compound & space group & case & method & calculated smallest valence-to-conduction band gap at the same k-point [eV] \\
\hline
GeSi2O6 & C2 & +1.6% biaxial strain in the (100) plane & HSE06@PBE & 6.847 \\